First-principles data

Q: What does DFT (PBEsol) give for tetragonal (P42/nmc) Hf$_{0.5}$Zr$_{0.5}$O$_2$ co-doped with Y on 6.25% and Ce on 3.12% of the cation sites, with compensating vacancies on 1.56% of the O sites (fully relaxed, single Zr$_{15}$Hf$_{14}$Y$_2$CeO$_{63}$ SQS) (remark: not checked against measurements)?
A: The ε$_∞$ (mean) is 5.40.

Task: estimate the DFT (PBEsol) result for m-ZrO$_2$ (space group P21/c) with substitutional Al at 12.5% and Si at 6.25% of cation sites plus charge-compensating vacancies at 3.12% of O sites (fully relaxed, single Zr$_{26}$Al$_4$Si$_2$O$_{62}$ SQS) (remark: not checked against measurements).
Answer: ε$_∞$ (mean) 4.92

Q: What does DFT (PBEsol) give for Pca2₁ ZrO$_2$ with 6.25% Al on cation sites, compensated by vacancies on 1.56% of O sites (fully relaxed, single Zr$_{30}$Al$_2$O$_{63}$ SQS) (remark: not checked against measurements)?
A: The ε$_∞$ (mean) is 5.39.

Q: What does r2SCAN+rVV10 give for cerium-doped tetragonal-phase ZrO$_2$ (P42/nmc), doping level 18.8% of cation sites (fully relaxed, single Zr$_{26}$Ce$_6$O$_{64}$ SQS) (remark: not checked against measurements)?
A: The ε$_∞$ (mean) is 5.48.

Task: estimate the DFT (r2SCAN) result for polar orthorhombic (Pca21) ZrO2 with Si on 12.5% of the cation sites, with the dopants filling adjacent cation planes in turn, normal to the polar phase's a axis (stress-free, Zr28Si4O64 cell) (remark: not checked against measurements).
Answer: ε$_∞$ (mean) 4.88

Q: What does DFT (r2SCAN) give for Pca2₁ ZrO$_2$ with 6.25% Be on cation sites, compensated by vacancies on 3.12% of O sites (fully relaxed, single Zr$_{30}$Be$_2$O$_{62}$ SQS) (remark: not checked against measurements)?
A: The ε$_∞$ (mean) is 4.84.

Q: What does DFT (LDA) give for polar orthorhombic (Pca21) Hf0.5Zr0.5O2 with Yb on 6.25% of the cation sites and compensating vacancies on 1.56% of the O sites (stress-free, one quasi-random Hf15Zr15Yb2O63 cell) (remark: not checked against measurements)?
A: The ε$_∞$ (mean) is 5.25.

Task: estimate the hybrid DFT (HSE06) result for Pca2₁ HfO$_2$ with 6.25% In on cation sites, compensated by vacancies on 1.56% of O sites (fully relaxed, single Hf$_{30}$In$_2$O$_{63}$ SQS) (remark: not checked against measurements).
Answer: ε$_∞$ (mean) 4.38